We ran B3LYP-D4/C-PCM with 12 explicit outer waters on [Cd(C2H3N3)(H2O)5]²⁺ in aqueous solution (octahedral, singlet, ligand bound by 1 ring N, protonated at ring N; ligand, in any protonation state: 1,2,4-triazole) and found that its mean bond length from Cd to the ligand's ring N is 2.283 Å, its mean bond length from Cd to water is 2.370 Å, its number of hydrogen bonds donated to the outer waters is 11 and its number of hydrogen bonds accepted from the outer waters is 4.